DFT results

| compound | symmetry | case | method | density of states within about 0.4 eV of the Fermi level [states/eV per atom] | spin polarisation near the Fermi level [%] | net spin moment of the cell [μB] | largest spin moment on one atom [μB] |
|---|---|---|---|---|---|---|---|
| HfVS2Te2 | P2/m | As substituting for Te, 1 in 8 | r2SCAN+D3(BJ) | 0.461 | 54.90 | 4.82 | 1.488 |